crystal; system; method; remark; result
hydrolysis of the Si–N bond in the silicon nitride cluster model SiF₃-NHSiH₃ by water in aqueous solution; associative mechanism, in pure water, 2 extra water molecules treated explicitly; r2SCAN-D4/SMD//B3LYP-D4; "this method missed its lab check; no saddle was found, so a constrained structure stands in for it"; G(TS5, Si–N cleavage) − G(separated reactants) at 25 °C -15.3 kJ/mol
breaking of the Si-Ge bond in a cluster model of SiGe, SiF₃-Ge(SiH₃)₃, on reaction with F⁻ in the aqueous phase; associative attack at 1 molar etchant, with 3 more water molecules included explicitly; LC-ωPBE-D3(BJ)/SMD//B3LYP-D4; this method missed its lab check; "free energy of the fifth transition state (hydrogen transfer) with respect to the isolated reactants at 25 °C 4.1 kJ/mol; G_rel of the product complex (25 °C, reference: infinitely separated reactants) -94.7 kJ/mol"
NH₃-facilitated splitting of the Si–N linkage of Si(NH₂)₂F-N(SiH₃)₂ (a molecular model of silicon nitride) by water in aqueous media; associative attack at 1 molar etchant, with 3 more water molecules included explicitly; PBE0-D3(BJ)/SMD//B3LYP-D4; this method missed its lab check; "Gibbs energy of the fifth transition state relative to the separated reactants (Si-O forms, 25 °C) 44.9 kJ/mol; free energy of intermediate 5 (adduct) at 25 °C with respect to the separated reactants -31.1 kJ/mol; ΔG(INT6) vs. separated reactants (adduct, 25 °C) 33.9 kJ/mol; relative Gibbs energy of transition state 7 (separated reactants = 0), H transfer, 25 °C 40.4 kJ/mol; free energy of the seventh intermediate, an adduct, with respect to the isolated reactants at 25 °C 33.2 kJ/mol; Gibbs energy of the eighth transition state relative to the separated reactants (Si-N breaks, 25 °C) 37.3 kJ/mol"
reaction in which H₂O₂ keeps its own O–O bond while splitting the Ti–O bond of TiF₃–OSi(OH)₃ (a cluster model of titanium silicate) in water; with 3 extra explicit water molecules and 1 M etchant, route where the new group first attaches to the metal; LC-ωPBE-D3(BJ)/SMD//B3LYP-D4; "this method missed its lab check; includes the metal's uptake of water; the metal may hold too few waters; forms with a further bridge, which can be much lower, were left out"; "G(TS5, Ti–O cleavage) − G(separated reactants) at 25 °C -0.4 kJ/mol; G_rel of the product complex (25 °C, reference: infinitely separated reactants) -20.9 kJ/mol"